First-principles data

* bare Ir(111), surface Ir atom (bonded to 9 Ir, and to Cl of the adsorbate; 0.1 Å above the adsorbate-free surface's top heavy atom; one of 2 alike) beside intact adsorbed MoCl5, coverage 0.98 per nm²: r2SCAN+rVV10 (remark: may be in another magnetic state) shortest Ir–Ir bond length 2.69 Å, maximum Ir–Ir bond length 2.78 Å, bond length between surface Ir and adsorbate Cl 2.39 Å